Formula & Space group & Theory & Modulus of elasticity in shear [GPa] & Modulus of elasticity [GPa] \\
\hline
MoNaO$_{2}$ & #166 & r2SCAN+U & 58 & 148 \\
B$_{2}$C$_{4}$W$_{5}$ & #194 & r2SCAN & 291 & 696 \\
WAl2C2 & P-6m2 & r2SCAN & 114 & 288 \\
Nd$_{3}$GeS$_{2}$ & Immm & r2SCAN & 51 & 125 \\
Ni$_{3}$O$_{8}$Pb$_{2}$ & #12 & r2SCAN+U & 31 & 80 \\
N$_{4}$YZr$_{4}$ & #87 & r2SCAN+rVV10 & 129 & 320 \\
BeGa$_{2}$O$_{4}$ & #62 & r2SCAN & 89 & 233 \\
CaNaO$_{6}$Ta$_{2}$ & #31 & r2SCAN & 94 & 238 \\
CuLaOSb & #129 & r2SCAN+rVV10 & 26 & 70 \\
CaGe$_{3}$Sr & #62 & PBEsol & 24 & 61 \\
Ag$_{3}$O$_{12}$Sc$_{7}$ & #162 & r2SCAN+rVV10 & 43 & 116 \\
AlAs$_{3}$In$_{4}$Li$_{2}$Se$_{4}$ & #36 & r2SCAN+rVV10 & 20 & 52 \\
CoCuFe$_{4}$ & #156 & r2SCAN & 80 & 208 \\
AgBi$_{2}$Se$_{4}$Tl & #166 & r2SCAN+rVV10 & 18 & 48 \\
Cr$_{7}$LaO$_{12}$ & #204 & r2SCAN & 54 & 151 \\
CuGe$_{2}$Li$_{4}$Zn & #115 & r2SCAN+rVV10 & 48 & 115 \\
Pr$_{3}$SrTe$_{4}$ & #221 & r2SCAN & 26 & 68 \\
Ca$_{2}$Hf$_{2}$N$_{3}$O & #166 & r2SCAN & 139 & 332 \\
MgN$_{10}$Si$_{8}$ & #12 & r2SCAN & 53.7 & 127 \\
AlLiNi$_{3}$O$_{8}$ & #166 & r2SCAN+U & 89 & 218 \\
Al$_{4}$Be$_{2}$Ru & #65 & PBEsol & 93 & 226 \\
AlB$_{4}$Ti & #191 & r2SCAN & 167 & 401 \\
Zr2O3 & Pmc21 & PBEsol & 131 & 333 \\
InSiTe$_{3}$ & #148 & r2SCAN+rVV10 & 15 & 39 \\